When Fe$_2$Ni$_9$Sn (space group Immm) is calculated with PBEsol, the excess enthalpy over a mechanical mixture of I4/mmm Ni$_3$Sn and I4/mmm Ni$_3$Fe is 24.76 meV per atom, the Hill-averaged Poisson ratio is 0.315, the longitudinal acoustic velocity (polycrystalline average) is 5.891 km s⁻¹, the speed of sound (shear waves, polycrystal) is 3.063 km s⁻¹ and the Debye temperature from elastic constants is 456.1 K.